Computed values

Task: estimate the r2SCAN+SOC result for Ni3AgAu2In6 (R-3).
Answer: density of states within about 0.4 eV of the Fermi level 0.441 states/eV per atom

Task: estimate the r2SCAN result for ordered Sn0.4Ge0.6 (Imm2).
Answer: density of states within about 0.4 eV of the Fermi level 0.079 states/eV per atom and highest zone-centre vibration of the computed cell 254.1 cm⁻¹

Task: estimate the MS-B86bl result for intermetallic Pt4Au (I4/m).
Answer: density of states within about 0.4 eV of the Fermi level 1.232 states/eV per atom

Task: estimate the HSE06 result for intermetallic Pt8Cu2ZnHg (I4/mmm).
Answer: density of states within about 0.4 eV of the Fermi level 0.566 states/eV per atom

Task: estimate the mBEEF result for MnCo3Ga2 (P2/m).
Answer: density of states within about 0.4 eV of the Fermi level 0.593 states/eV per atom, spin polarisation near the Fermi level 7.73 % and largest spin moment on one atom 3.433 μB

Task: estimate the LDA result for Ti4ZrHfSc2Sb4 (Amm2).
Answer: density of states within about 0.4 eV of the Fermi level 0.891 states/eV per atom

Q: What does SOGGA give for MoW5Ru2C2N2 (C2)?
A: The density of states within about 0.4 eV of the Fermi level is 0.492 states/eV per atom and the energy of mixing from Mo3RuCN and W3RuCN in the Imm2 structure is -7.244 meV/atom.

Task: estimate the AM05 result for iron silicide (FeSi4) (Fmmm).
Answer: density of states within about 0.4 eV of the Fermi level 0.363 states/eV per atom